According to DFT (PBEsol), PbSi<sub>3</sub>Ge<sub>4</sub> in R3m, no. 160 (remark: without LO-TO splitting) has an ω<sub>max</sub>(Γ) of 379 1/cm.

According to HSEsol+SOC, HfCu2Zn in P4/mmm (on the lattice of HfIr2Zn) has a calculated band gap of 0.00 eV.

At the MS1 level, Al<sub>6</sub>P<sub>2</sub>As<sub>3</sub>Sb in P3m1, no. 156 shows a hole effective mass (harmonic mean over directions) of 0.302 mₑ.

At the PET-OMAD-S (machine-learned potential) level, InGaBi<sub>2</sub> in P3m1, no. 156 shows a bulk modulus B of 36 GPa.

According to optB88-vdW, TaMo3N4 in P-3m1 has a volume of 10.4 A^3/atom.

At the PET-OMat-S (machine-learned potential) level, Sr<sub>2</sub>BN<sub>2</sub>Cl in R-3m, no. 166 shows a Hill-averaged shear modulus G<sub>H</sub> of 17.02 GPa, a VRH-averaged elastic modulus E of 45.33 GPa, a stiffness matrix element C11 of 79.35 GPa, a stiffness matrix element C12 of 31.20 GPa, a stiffness matrix element C13 of 27.65 GPa and a stiffness matrix element C33 of 73.19 GPa.

According to DFT (PBEsol), NiCu<sub>2</sub>Si in I4/mmm, no. 139 has a stiffness matrix element C13 of 142.2 GPa, a stiffness matrix element C33 of 265.2 GPa, a stiffness matrix element C44 of 86.13 GPa and a Poisson's ratio (Hill) of 0.366.

According to HSE06 hybrid DFT, chalcostibite copper antimony disulfide (under uniaxial strain of -2.4% in the [010] direction) has a softest optical mode frequency at q = 0 (negative if unstable) of 34.83 1/cm.